First-principles data

Compound & Symmetry & System & Functional & Remark & Result \\
\hline
HfPd2Al & P6_3/mmc, hexagonal & - & HSE06 & doubtful: it includes the strain energy of another functional's geometry & total-energy difference E − E_Fm-3m -7.85 meV per atom \\
MgPb3SeSTe2 & Pm, monoclinic & - & r2SCAN & - & average volume per atom 32.6 Å³ per atom \\
Zn2Zr3O8 & C2/m, monoclinic & - & PBEsol & - & static relative permittivity 26.4 \\
ordered AlP0.4As0.2Sb0.4 & R3m, rhombohedral & ε_biax = -1% in the (0001) plane & PET-OMat-S (machine-learned potential) & - & average volume per atom 24.5 Å³ per atom \\
AgInTeSe & I212121 & - & HISS+SOC & - & average volume per atom 30.7 Å³ per atom \\
CuGa3P2Te2 & P-4m2, tetragonal & - & PBEsol & - & average volume per atom 23.2 Å³ per atom \\
ordered Cs2CdSn0.5Si0.5 & Amm2, orthorhombic & lattice fixed to that of Cs4Zn2SnSi & HSE06 & - & calculated smallest valence-to-conduction band gap at the same k-point 0.677 eV \\
Rb2AuCuSe2 & C2/m, monoclinic & - & PET-OMAD-S (machine-learned potential) & - & average volume per atom 33.4 Å³ per atom \\
TlGaSSe & P6_3mc, hexagonal & - & LDA & without LO-TO splitting & highest-frequency Γ mode without LO–TO splitting 295 cm⁻¹ \\
Fr2CdH4 & I4/mmm, tetragonal & - & HSE06 & - & calculated smallest valence-to-conduction band gap at the same k-point 2.595 eV \\
ScNi5 & F-43m, cubic & - & HSE06 & - & density of states within about 0.2 eV of the Fermi energy 0.731 states/eV per atom \\
dititanium carbide & P-3m1, trigonal & - & PBEsol & - & density of states within about 0.2 eV of the Fermi energy 0.753 states/eV per atom; unscreened plasma energy averaged over polarisation directions 3.367 eV; basal-plane Drude plasma energy ħω_p 3.729 eV; bare c-axis plasma frequency ωp,c 2.492 eV; direction-averaged ρλ 14.32 10⁻¹⁶ Ω m²; basal-plane ρλ 11.67 10⁻¹⁶ Ω m² \\